* Ga2Li3 (R-3m, rhombohedral): phonons alone in r²SCAN, at 300 K electronic mean free path ℓ at room temperature 12.8 nm
* In3Te4 (R-3m, rhombohedral): phonons alone in PBEsol, at 300 K electronic mean free path ℓ at room temperature 8.1 nm